Simulation summary

When a random alloy of AlSb0.636As0.364 [F-43m] is calculated with r²SCAN+rVV10, the mixing energy per atom (ΔE_mix) is 25.0 meV/atom, the interaction parameter Ω is 0.216 eV per shared site, the theoretical density is 4.10 g/cc and the volume in excess of the Vegard's law prediction is -0.2 %.
When substitutional tin neighboring substitutional gold in c-Si is calculated with r2SCAN, the (+1/0) level relative to the valence band maximum is 0.19 eV and the (0/-1) level relative to the valence band maximum is 0.57 eV.